Calculated properties

1. TaC in Fm-3m, free-standing 0.39 nm thick (111) film, 3 atomic layers, both faces Ta-terminated, 300 K, current along [1-21]: PBEsol + non-self-consistent spin-orbit coupling on rescaled r2SCAN geometries (remark: not checked against measurements) ballistic conductance per width G/W at -0.2 eV relative to the Fermi level 5.80 G₀/nm, ballistic conductance per width G/W at -0.1 eV relative to the Fermi level 5.04 G₀/nm, ballistic conductance per width G/W at +0.1 eV relative to the Fermi level 4.58 G₀/nm, ballistic conductance per width G/W at +0.2 eV relative to the Fermi level 4.28 G₀/nm
2. W2N in I41/amd, free-standing 0.21 nm thick (100) film, 1 atomic layer, 300 K, current along [010]: RPBE on rescaled r2SCAN geometries (remark: not checked against measurements) Sharvin conductance per unit width 2.22 G₀/nm, conductance per unit cross-section in the ballistic limit 0.793 ×10¹⁵ S/m², bulk-normalized ballistic conductance per area 0.898, conductivity relative to bulk at the same constant relaxation time 0.679, max(Gup, G_down)/G_total in the ballistic limit 50 %
3. Pt2Al3 in P-3m1, free-standing 1.48 nm thick (01-12) film, 21 atomic layers, 300 K, current along [01-1-1]: r²SCAN (remark: not checked against measurements) Sharvin conductance per unit width 5.62 G₀/nm, conductance per unit cross-section in the ballistic limit 0.294 ×10¹⁵ S/m², bulk-normalized ballistic conductance per area 0.668, conductivity relative to bulk at the same constant relaxation time 0.345
4. Nb3Al (triniobium aluminide) in Pm-3n, no. 223, freestanding 0.64 nm thick membrane with (110) surface orientation, made, atomic layers: 7, termination: Nb on Al (both faces), unrelaxed first interlayer spacing: 0.92 Å, temperature: 300 K, current direction: [001]: PBEsol + non-self-consistent spin-orbit coupling on rescaled r2SCAN geometries (remark: not checked against measurements) ballistic conductance per width G/W at -0.2 eV relative to the Fermi level 6.60 G₀/nm, ballistic conductance per width G/W at -0.1 eV relative to the Fermi level 4.59 G₀/nm, ballistic conductance per width G/W at +0.1 eV relative to the Fermi level 3.68 G₀/nm, ballistic conductance per width G/W at +0.2 eV relative to the Fermi level 4.18 G₀/nm
5. TaN in Fm-3m, free-standing 2.92 nm thick (111) film, 23 atomic layers, both faces Ta-terminated, 300 K, current along [1-21]: r²SCAN (remark: not checked against measurements) ballistic conductance per width G/W at -0.2 eV relative to the Fermi level 34.9 G₀/nm, ballistic conductance per width G/W at -0.1 eV relative to the Fermi level 34.1 G₀/nm, ballistic conductance per width G/W at +0.1 eV relative to the Fermi level 34.7 G₀/nm, ballistic conductance per width G/W at +0.2 eV relative to the Fermi level 37.2 G₀/nm
6. TiSi2 in Fddd, free-standing 1.24 nm thick (111) film, with a the shortest axis and c the longest, 20 atomic layers, both faces Si-terminated and cut 0.28 Å above the next Si layer, with 4.4 Cl atoms/nm² adsorbed in an ordered layer on the top face, 300 K, current along [10-1]: RPBE on rescaled r2SCAN geometries (remark: not checked against measurements) Sharvin conductance per unit width 5.98 G₀/nm, conductance per unit cross-section in the ballistic limit 0.370 ×10¹⁵ S/m², bulk-normalized ballistic conductance per area 0.642, conductivity relative to bulk at the same constant relaxation time 0.313
7. Ta2N in P-3m1, free-standing 1.24 nm thick (10-10) film, 14 atomic layers, both faces Ta-terminated and cut 0.89 Å above the next Ta layer, 300 K, current along [1-210]: PBEsol on rescaled r2SCAN geometries (remark: not checked against measurements; functionals differ widely on its moments) Sharvin conductance per unit width 10.4 G₀/nm, conductance per unit cross-section in the ballistic limit 0.650 ×10¹⁵ S/m², bulk-normalized ballistic conductance per area 0.939, conductivity relative to bulk at the same constant relaxation time 0.467
8. Al3Ni2 in P-3m1, no. 164, freestanding 1.8 nm thick membrane with (10-10) surface orientation, made, 16 atomic layers thick, Al-terminated top and bottom, current in the [0001] direction at 300 K: PBEsol on rescaled r2SCAN geometries (remark: not checked against measurements) ballistic conductance per width G/W at -0.2 eV relative to the Fermi level 9.42 G₀/nm, ballistic conductance per width G/W at -0.1 eV relative to the Fermi level 8.34 G₀/nm, ballistic conductance per width G/W at +0.1 eV relative to the Fermi level 8.31 G₀/nm, ballistic conductance per width G/W at +0.2 eV relative to the Fermi level 8.90 G₀/nm
9. Al3Hf in I4/mmm, no. 139, freestanding 0.7 nm thick membrane with (112) surface orientation, made, D0₂₂ (tI8) phase, 3-atomic-layer film, temperature 300 K, current flowing along [1-10]: r²SCAN (remark: not checked against measurements) ballistic conductance per width G/W at -0.2 eV relative to the Fermi level 4.70 G₀/nm, ballistic conductance per width G/W at -0.1 eV relative to the Fermi level 4.85 G₀/nm, ballistic conductance per width G/W at +0.1 eV relative to the Fermi level 4.12 G₀/nm, ballistic conductance per width G/W at +0.2 eV relative to the Fermi level 4.07 G₀/nm
10. Ir (iridium) in Fm-3m, no. 225, freestanding 5.12 nm thick membrane with (111) surface orientation, made, 23-layer slab at 300 K, current in the [1-21] direction: PBEsol on rescaled r2SCAN geometries (remark: not checked against measurements) ballistic conductance per width G/W at -0.2 eV relative to the Fermi level 113 G₀/nm, ballistic conductance per width G/W at -0.1 eV relative to the Fermi level 111 G₀/nm, ballistic conductance per width G/W at +0.1 eV relative to the Fermi level 109 G₀/nm, ballistic conductance per width G/W at +0.2 eV relative to the Fermi level 110 G₀/nm
11. PtAl2 (platinum dialuminide) in Fm-3m, no. 225, freestanding 1.67 nm thick membrane with (100) surface orientation, made, 11 atomic layers thick, Al-terminated top and bottom, current in the [011] direction at 300 K: PBEsol on rescaled r2SCAN geometries (remark: not checked against measurements) Sharvin conductance per unit width 16.3 G₀/nm, conductance per unit cross-section in the ballistic limit 0.755 ×10¹⁵ S/m², bulk-normalized ballistic conductance per area 0.848, conductivity relative to bulk at the same constant relaxation time 0.780
12. W (tungsten) in Im-3m, no. 229, freestanding 4.94 nm thick membrane with (110) surface orientation, made, 22-layer slab at 300 K, current in the [1-1-1] direction: RPBE on rescaled r2SCAN geometries (remark: not checked against measurements) Sharvin conductance per unit width 57.1 G₀/nm, conductance per unit cross-section in the ballistic limit 0.890 ×10¹⁵ S/m², bulk-normalized ballistic conductance per area 1.03, conductivity relative to bulk at the same constant relaxation time 0.932